Simulation summary

According to r2SCAN molecular dynamics, the recoil ejection of As from the surface of clean (110) surface of InAs (kick along the outward normal to the As atom, which has 3 As-In bonds to the surface and is outermost, 1.57 nm² cell at 0 K, one trajectory after a recoil of 6.863 eV) has a displacement of As along the outward surface normal after 142.08 fs of 3.51 Å and a displacement of As along the outward surface normal after 178.83 fs of 4.02 Å.